Simulation summary

We ran rev-vdW-DF2 on SiHI adsorbed on Ru/Si-terminated CsCl-type RuSi(110) precovered with 14.4 Si per nm² (0.97 nm² cell) (remark: this method missed its lab check on clean surfaces; the surface itself rearranges) and found that its formation energy relative to SiH4(g), HI(g) and H2(g) is -1.20 eV and its change in adsorption energy relative to the clean surface (positive = weaker binding) is 0.63 eV. When interstitial fluorine in amorphous gallium zinc oxide (Ga:Zn = 1:1) (averaged across sites, EF at the CBM, relative to half the F2 energy) is calculated with DFT (r2SCAN) (remark: a learned potential made the glass; not checked against measurements), the defect formation energy, q = -1 is -3.59 eV. When the C_Si defect near the SiO2/4H-SiC interface, polar-face model 3 (3.2 Å into the 4H-SiC from interface 1, the Si face, (0001), of 4H-SiC against SiO2, at a site bonded to 4 C, Fermi level at the VBM of 4H-SiC, against graphite and Si) is calculated with hybrid DFT (HSE06) (remark: one site in one model; not checked against measurements), the formation energy (q = +1) is 4.16 eV, the formation energy (q = 0) is 4.16 eV and the formation energy (q = -1) is 7.11 eV. We ran HISS on an As vacancy in the interfacial region between Al2O3 and the Ga-terminated GaAs(001) substrate (1.7 Å into the GaAs from interface 1, the upper cation-terminated (001) face of GaAs against Al2O3, at a site bonded to 4 Ga, Fermi level at the VBM of GaAs, against grey As) (remark: one site in one model; the defect moves or rebonds away from this site; includes a wider rearrangement of the stack; a lower state of another sort isn't counted; not converged with the cell's size; not checked against measurements) and found that its formation energy (q = +1) is 2.38 eV. When an extra hydrogen atom in an interstitial position near the boundary between HfO2 (amorphous) and WSe2 (monolayer) (0.3 Å into the monolayer WSe2 from interface 2, bonded to 1 O at charge +1, bonded to 1 Se at charge -1, Fermi level at the VBM of monolayer WSe2, against H2 molecules) is calculated with HSE06+D3(BJ) (remark: one site in one model; includes a wider rearrangement of the stack; the defect moves or rebonds away from this site; its depth differs with its charge; not checked against measurements), the formation energy (q = +1) is -1.75 eV. We ran r2SCAN+rVV10//rev-vdW-DF2 on SiBrCH3/ScSi(010) (Sc/Si-terminated, axis convention c < a < b) (remark: the same calculation in rev-vdW-DF2 missed its lab check; some starts fell apart, so it may be short-lived) and found that its ΔEf [CH4(g)/SiH4(g)/HBr(g)/H2(g) reference] is -0.06 eV. When adsorbed SiClI on Si-terminated Mo5Si3(110) is calculated with rev-vdW-DF2 (remark: this method missed its lab check), the ΔEf [HCl(g)/SiH4(g)/HI(g)/H2(g) reference] is -2.82 eV. When SiH3(ads) on (Co,Si)-terminated CoSi(100) with CO(ads) already present at 3.4 nm⁻² (surface cell area 1.17 nm²) is calculated with r2SCAN+rVV10//rev-vdW-DF2 (remark: the same calculation in rev-vdW-DF2 missed its lab check on clean surfaces; the slab's lower magnetic state isn't used), the E_f (vs. SiH4(g), H2(g)) is -1.55 eV and the change in adsorption energy relative to the clean surface (positive = weaker binding) is -0.10 eV. We ran r2SCAN+rVV10//rev-vdW-DF2 on HCOO adsorbed on Rh(100) (remark: the same calculation in rev-vdW-DF2 missed its lab check) and found that its formation energy relative to H2O(g), CH4(g) and H2(g) is 1.09 eV. We ran rev-vdW-DF2 on TaCp(NH) adsorbed on N-terminated ε-TaN(10-11) (remark: this method missed its lab check) and found that its reaction energy to form it from solid tantalum and gaseous CH4, NH3 and H2 is 2.26 eV. When SiH2CH3/iPr-dad-covered CoSi2(111) (Si-terminated, 0.7 iPr-dad/nm²) (1.49 nm² cell, iPr-dad: 1,4-diisopropyl-1,4-diazabutadiene) is calculated with r2SCAN+rVV10//rev-vdW-DF2 (remark: the same calculation in rev-vdW-DF2 missed its lab check on clean surfaces), the formation energy relative to CH4(g), SiH4(g) and H2(g) is -0.84 eV. We ran HSE06 (relaxed in HSE06) on Cl on O's site in amorphous Ga-Zn oxide (Ga:Zn = 5:1) (at an O site originally bonded to Ga at 1.85 Å, Ga at 1.85 Å, Ga at 1.89 Å, Fermi level at the conduction band minimum, against ½Cl2 and ½O2) (remark: a learned potential made the glass; not checked against measurements; one site in one model; a lower form of another sort isn't counted) and found that its defect formation energy, q = +1 is 3.86 eV. We ran r2SCAN+rVV10//rev-vdW-DF2 on Cu(C2H5) on the Al/Cu-terminated (101) facet of the θ phase of CuAl2 (remark: the same calculation in rev-vdW-DF2 missed its lab check) and found that its energy of formation from Cu(s), CH4(g) and H2(g) is 1.16 eV. When Ir(cod)Cp adsorbed on Ir(211) precovered with 7.7 O per nm² (1.82 nm² cell, cod: 1,5-cyclooctadiene) is calculated with optB88-vdW//rev-vdW-DF2 (remark: the same calculation in rev-vdW-DF2 missed its lab check on clean surfaces), the formation energy (against Ir(cod)Cp(g)) is -2.20 eV. When Ru(acac)2 adsorbed on Al-terminated RuAl(100) precovered with 7.4 Al per nm² (1.61 nm² cell, acac: acetylacetonate) is calculated with r2SCAN+rVV10//rev-vdW-DF2 (remark: the same calculation in rev-vdW-DF2 missed its lab check on clean surfaces), the reaction energy to form it from solid ruthenium and gaseous CH4, H2O and H2 is 7.44 eV. We ran DFT (r2SCAN) on Ga on As's site near the interface of Al2O3 on cation-terminated In0.5Ga0.5As(001) (0.7 Å into the In0.5Ga0.5As from interface 2, the lower cation-terminated (001) face of In0.5Ga0.5As against Al2O3, at a site bonded to 2 Ga + 2 In, Fermi level at the VBM of In0.5Ga0.5As, against α-Ga and grey As) (remark: one site in one model; includes a wider rearrangement of the stack; the defect moves or rebonds away from this site; not converged with the cell's size; not checked against measurements) and found that its formation energy (q = +2) is 0.75 eV and its formation energy (q = +1) is 1.11 eV.